According to PBEsol, a neutral Fe vacancy in CaFe2Si2 [I4/mmm] (25-atom cell, from the pure elements) has an E_f of 1.69 eV.
At the LDA level, a neutral Al antisite on the Ni site (Al_Ni) in MgPtNiAl [F-43m] (pure-element reservoirs, 32-atom supercell) shows an E_f of 0.80 eV.
At the HSE06 level, a neutral Ga vacancy (4-fold site) in SrRh4Ga6 [P-6m2] (33-atom cell, from the pure elements) (remark: doubtful: it includes the strain energy of another functional's geometry) shows an E_f of 1.83 eV.
At the HSE06 level, a neutral As antisite on the Sb site (As_Sb) (site 1 of 3) in ordered In0.5Al0.5As0.25Sb0.75 [P3m1] (pure-element reservoirs, 32-atom supercell) (remark: doubtful: it includes the strain energy of another functional's geometry) shows an E_f of -0.25 eV.
At the PBEsol level, a neutral vacant N site (Va_N) (site 2 of 4) in Zr8CN7 [P4/mmm] (pure-element reservoirs, 32-atom supercell) shows an E_f of 3.61 eV.
At the r2SCAN level, a neutral H interstitial defect (H_i) in In2NP [P3m1] (pure-element reservoirs, 32-atom supercell) shows an E_f of -0.05 eV.
According to r²SCAN+SOC, a neutral vacant In site (Va_In) (site 3 of 4) in In2GaP3 [Cm] (pure-element reservoirs, 36-atom supercell) (remark: doubtful: it includes the strain energy of another functional's geometry) has an E_f of 4.43 eV.
At the PBEsol level, a neutral Zr antisite on the Ti site (Zr_Ti) in a sheet of ordered Zr0.25Ti0.75Te2 (pure-element reservoirs, 36-atom supercell) shows an E_f of -0.46 eV.
At the r2SCAN level, a neutral He interstitial defect (He_i) in LaAgOSe [P4/nmm] (pure-element reservoirs, 32-atom supercell) shows an E_f of 0.99 eV.
According to r2SCAN, a neutral Zn antisite on the Zr site (Zn_Zr) (next to 3 Sc, 12 Zn and 1 Zr) in ScZr3Zn8 [P3m1] (pure-element reservoirs, 36-atom supercell) has an E_f of 0.20 eV.
At the r²SCAN+SOC level, a neutral Ti antisite on the Zr site (Ti_Zr) in a sheet of Zr2TiTe6 (pure-element reservoirs, 27-atom supercell) (remark: doubtful: it includes the strain energy of another functional's geometry) shows an E_f of 0.75 eV.
According to PBEsol, a neutral Ti self-interstitial (Ti_i) in TiGeO4 [Cm] (pure-element reservoirs, 36-atom supercell) has an E_f of -0.96 eV.
At the r2SCAN level, a neutral Se antisite on the Si site (Se_Si) in KLaSiSe4 [P2_1] (pure-element reservoirs, 28-atom supercell) shows an E_f of 3.51 eV.
At the MACE-MPA-0 (machine-learned potential) level, a neutral Ge-on-Sn antisite in Sn2Ge3Si3 [Amm2] (32-atom cell, from the pure elements) shows an E_f of -0.18 eV.
According to LDA, a neutral Li interstitial in wurtzite AlAs [P63mc] (48-atom cell, As-rich) (remark: doubtful: it includes the strain energy of another functional's geometry) has an E_f of 0.30 eV.
At the HSE06 level, a neutral La self-interstitial (La_i) in La4PdAg3 [Pmm2] (pure-element reservoirs, 32-atom supercell) (remark: doubtful: it includes the strain energy of another functional's geometry) shows an E_f of 1.77 eV.